compound	system	theory	remark	result
clean (110) surface of tungsten	reaction Mo(PhEt)2 → C16H19Mo* + H* (by C-H scission; Mo(PhEt)2 = bis(ethylbenzene)molybdenum) at a full inhibitor layer of aniline (bound by aniline → C6H6N* + ½ H2; 2.7 per nm²), less one molecule per cell,, 1.48 nm² cell	rev-vdW-DF2//r²SCAN+rVV10	not checked against measurements; crowded by its periodic images	activation barrier (from the adsorbed state) 0.41 eV
non-crystalline HfO₂ with 6.7 surface OH groups per square nanometer	reaction O-H* + InMe3 → O-InMe2* + CH4 (InMe3 = trimethylindium) at a full inhibitor layer of aniline (bound by aniline + OH* → C6H6N* + H2O; 4.2 per nm²), 1.19 nm² cell, gas at 10 Pa	transition-state theory on rev-vdW-DF2//r²SCAN+rVV10	not checked against measurements; one patch of a glass that a learned potential made; with estimated vibrations	log10 of the net rate per site in s⁻¹, ignoring competing reactions (150 °C) -14.7; log10 of the net rate per site in s⁻¹, ignoring competing reactions (250 °C) -12.5; log10 of the net rate per site in s⁻¹, ignoring competing reactions (350 °C) -11.0
bare cubic TaN(100), distorted	reaction Mo(cht)(CO)3 → MoC10H8O3* (in which its C bonds to the surface's N; Mo(cht)(CO)3 = tricarbonyl(cycloheptatriene)molybdenum), 1.54 nm² cell	rev-vdW-DF2//r²SCAN+rVV10	r2SCAN+rVV10 missed its lab check on barriers; a structure isn't fully relaxed; its electronic state is in doubt; the adsorbed molecule has a nearly broken bond; the ideal slab's distortion is peculiar to this cell	activation barrier (from the adsorbed state) 1.60 eV
non-crystalline SiO₂ with 4.1 surface OH groups per square nanometer	reaction O-H* + Cu(hfac)2 → O-Cu(hfac)* + Hhfac (Cu(hfac)2 = bis(hexafluoroacetylacetonato)copper), 2.90 nm² cell	rev-vdW-DF2//r²SCAN+rVV10	r2SCAN+rVV10 missed its lab check on barriers; one patch of a glass that a learned potential made; the slab has a lower form	activation barrier (from the adsorbed state) 0.92 eV; transition-state energy (relative to the separated reactants) -0.17 eV
bare Cu(111)	HfCl4 adsorbed on a full inhibitor layer of 1,3-diisopropylimidazol-2-ylidene (bound by IiPr → IiPr*; 1.3 per nm²), 1.48 nm² cell	transition-state theory on r²SCAN+rVV10	not checked against measurements; it binds more strongly between the inhibitors; rates may be too high at low temperature; with estimated vibrations	Arrhenius activation energy of molecular desorption (250 °C) 0.44 eV; log10 of the prefactor of molecular desorption in s⁻¹ (250 °C) 16.5; log10 of the rate constant of molecular desorption in s⁻¹ (150 °C) 11.2; log10 of the rate constant of molecular desorption in s⁻¹ (250 °C) 12.3; log10 of the rate constant of molecular desorption in s⁻¹ (350 °C) 12.9
clean TiN(100)	Mo(CO)6 adsorbed on a full inhibitor layer of trichloro(propyl)silane (bound by Si(nPr)Cl3 → SiC3H7Cl2* + Cl*; 1.7 per nm²), less one molecule per cell,, 1.78 nm² cell	r²SCAN+rVV10	its electronic state is in doubt	shortest distance from the molecule's O to the surface's Ti 2.38 Å; height of the precursor's Mo above the undisturbed layer's top heavy atom -1.5 Å; net Bader charge of the adsorbed molecule -0.13 e
amorphous Si3N4 with 4.3 NH2 and 4.3 NH per nm², carrying the product of CoCp(CO)2 → Co(C5H5)(CO)* + CO	reaction Co(C5H5)(CO)* + H2 → Co(C5H5)(CO)(H2) (which leaves the surface, with the co-reactant's H-H bond parted), 1.16 nm² cell, gas at 10 Pa	transition-state theory on HSE06-D3(BJ)//r²SCAN+rVV10	not checked against measurements; a structure isn't fully relaxed; its edge-sharing tetrahedra may be unusually reactive; one patch of a glass that a learned potential made; the precursor's own reaction is doubtful; the slab has a lower form	Arrhenius activation energy of desorption of the gaseous product (250 °C) 0.51 eV; log10 of the rate constant of desorption of the gaseous product in s⁻¹ (250 °C) 12.0
clean (0001) surface of ruthenium	reaction HfCp(NMe2)3 → Hf(C5H5)(NMe2)2* + NMe2* (HfCp(NMe2)3 = (cyclopentadienyl)tris(dimethylamido)hafnium) at a full inhibitor layer of octylphosphonic acid (bound by OctPO3H2 → PC8H18O3* + ½ H2; 5.7 per nm²), less one molecule per cell,, 1.57 nm² cell	r²SCAN+rVV10	not checked against measurements; a surface atom is drawn up, over an unknown barrier; from a constrained structure, not a true saddle; the reference layer relaxed to a lower form	transition-state energy (relative to the separated reactants) 7.47 eV; activation barrier (from the adsorbed state) 8.21 eV; shift of the transition-state energy by the inhibitor (inhibited less uninhibited surface, each at its best site) 9.96 eV
hydroxylated m-ZrO₂(1̄11), bridging OH coverage 4.5 nm⁻²	reaction O-H* + MoO2(acac)2 → O-MoO(OH)(acac)2* (MoO2(acac)2 = bis(acetylacetonato)dioxomolybdenum), 1.33 nm² cell	ωB97M-V//r²SCAN+rVV10	r2SCAN+rVV10 missed its lab check on barriers; crowded by its periodic images; includes a rearrangement of the surface	activation barrier (from the adsorbed state) 1.70 eV
native-oxide model for ruthenium consisting of a disordered RuO₂ layer on Ru(0001) with 3.8 OH per square nanometre	reaction O-H* + MoO2Br2 → O-MoO2Br* + HBr, 1.57 nm² cell, gas at 10 Pa	transition-state theory on r²SCAN+rVV10	not checked against measurements; one patch of a glass that a learned potential made; the product isn't quite the equation's	Arrhenius activation energy of desorption of the gaseous product (250 °C) 0.54 eV; log10 of the prefactor of desorption of the gaseous product in s⁻¹ (250 °C) 14.7; log10 of the rate constant of desorption of the gaseous product in s⁻¹ (250 °C) 9.5
amorphous Al2O3 with 7.2 OH per nm²	reaction [C6H6N]* + InMe3 → Me* + [C6H6N]InMe2 (InMe3 = trimethylindium) at a full inhibitor layer of aniline (bound by aniline + OH* → C6H6N* + H2O; 4.5 per nm²), 1.11 nm² cell, gas at 10 Pa	transition-state theory on rev-vdW-DF2//r²SCAN+rVV10	not checked against measurements; one patch of a glass that a learned potential made; the slab has a lower form; with estimated vibrations	log10 of the net rate per site in s⁻¹, ignoring competing reactions (150 °C) -25.5; log10 of the net rate per site in s⁻¹, ignoring competing reactions (250 °C) -21.3; log10 of the net rate per site in s⁻¹, ignoring competing reactions (350 °C) -18.4
bare Mo(110)	reaction C3H4F3S* → C3H3F3 + SH* at a full inhibitor layer of CF3C2H4SH (bound by CF3C2H4SH → C3H4SF3* + ½ H2; 5.9 per nm²), 1.54 nm² cell	rev-vdW-DF2//r²SCAN+rVV10	r2SCAN+rVV10 missed its lab check on layers' densities and losses; from a constrained structure, not a true saddle; the products lie above the transition state; the saddle may be that of another motion	activation barrier 1.14 eV